Compound  Symmetry  System  Theory  Result
antimony(III) sulfide  -  isolated sheet  PBE+D4  theoretical lowest direct bandgap 1.006 eV
AlFeO3  No. 155  at 4 GPa  hybrid DFT (HSE06)  theoretical lowest direct bandgap 3.939 eV; max. atomic spin moment ms 3.918 μ_B